[DFT-PBE] Zr₅AgSb₃ (P6₃/mcm), -1.6% [112̄0] uniaxial strain: density of states within about 0.4 eV of the Fermi level = 0.655 states/eV per atom, energy relative to the unstrained cell = 3.169 meV/atom, uniaxial stress, positive in tension = -2.930 GPa
[DFT-PBE] TiTaW2Co12 (Amm2), +1.5% biaxial strain in the (001) plane, other dimensions held: density of states within about 0.4 eV of the Fermi level = 0.974 states/eV per atom
[DFT-PBEsol] RuPtPd₄Si₆ (I4̄2m): density of states within about 0.4 eV of the Fermi level = 0.579 states/eV per atom
[DFT-PBE] RuCoNi₂Si₈ (P4mm), ε_biax = -1% in the (001) plane: density of states within about 0.4 eV of the Fermi level = 0.296 states/eV per atom, energy relative to the unstrained cell = 1.451 meV/atom, mean in-plane stress, positive in tension = -1.784 GPa
[r2SCAN+D3(BJ)] SnGeSi₄P₈ (Pm), at the lattice parameters of SnGeSi₄As₈: density of states within about 0.4 eV of the Fermi level = 0.234 states/eV per atom
[DFT-r2SCAN] ordered Nb₀.₅Ta₀.₅Si₂ (Pmma): density of states within about 0.4 eV of the Fermi level = 0.351 states/eV per atom
[rev-vdW-DF2] TiMoTe₄ (C2/m), +2% uniaxial deformation along [010], cell otherwise fixed: density of states within about 0.4 eV of the Fermi level = 0.731 states/eV per atom, energy relative to the unstrained cell = 3.004 meV/atom, uniaxial stress, positive in tension = 1.873 GPa
[DFT-r2SCAN] Mn3PtO (P-4m2), +0.8% uniaxial strain along [110]: density of states within about 0.4 eV of the Fermi level = 0.388 states/eV per atom, largest spin moment on one atom = 4.097 μB, energy relative to the unstrained cell = 0.441 meV/atom, uniaxial stress, positive in tension = 1.319 GPa
[DFT-r2SCAN] NbZr2Al3N6 (P3m1): density of states within about 0.4 eV of the Fermi level = 0.180 states/eV per atom
[TPSS] Ta₃Nb₄N₇ (I4mm): density of states within about 0.4 eV of the Fermi level = 0.453 states/eV per atom
[DFT-PBEsol] Ti₃NbO₈ (Immm), at the lattice parameters of Ti₃VO₈ (remark: doubtful): density of states within about 0.4 eV of the Fermi level = 0.343 states/eV per atom
[DFT (LDA)] RhIr3O8 (Cmmm): density of states within about 0.4 eV of the Fermi level = 0.466 states/eV per atom, shear modulus (Hill average) = 104.4 GPa, Young's modulus (Hill average) = 281.8 GPa, Poisson's ratio (Hill average) = 0.350, longitudinal speed of sound in a polycrystal = 6.463 km/s, transverse speed of sound in a polycrystal = 3.106 km/s
[PBE+D3(BJ)] TaWMo2Se8 (P-6m2): density of states within about 0.4 eV of the Fermi level = 0.200 states/eV per atom
[rev-vdW-DF2] YCu₄Al₈ (I4/mmm): density of states within about 0.4 eV of the Fermi level = 0.273 states/eV per atom
[DFT-PBEsol] AuAg12In3 (Pmmm), +1.6% uniaxial strain along [010]: density of states within about 0.4 eV of the Fermi level = 0.286 states/eV per atom, energy relative to the unstrained cell = 1.188 meV/atom, uniaxial stress, positive in tension = 1.307 GPa
[DFT-PBEsol] W3Mo5N8 (P-3m1), -2% biaxial strain in the (0001) plane: density of states within about 0.4 eV of the Fermi level = 0.371 states/eV per atom, energy relative to the unstrained cell = 21.27 meV/atom, mean in-plane stress, positive in tension = -17.00 GPa